Calculated properties

r²SCAN predicts that SrNiGa2 (Cmcm) has a wavelength (dip in reflectance) of 500 nm and a reflectance (dip in reflectance) of 37 %.
r²SCAN+U gives Gd$_2$V$_2$O$_7$ (P$\bar{1}$, No. 2) a Curie Weiss temperature of -0.58 K.
r²SCAN predicts that InCr$_4$Se$_8$ (F$\bar{4}$3m, No. 216) has a plasma frequency of 0.88 eV, a rms Fermi velocity of 0.99 ×10⁵ m/s, a resistivity times mean free path of 67.9 ×10⁻¹⁶ Ω m² and a spin polarisation of current of 100 %.
r²SCAN predicts that RhPd$_2$Ag (R$\bar{3}$m, No. 166) has a mean Bader charge (Rh) of 0.08 e, a mean Bader charge (Pd) of -0.08 e and a mean Bader charge (Ag) of 0.09 e.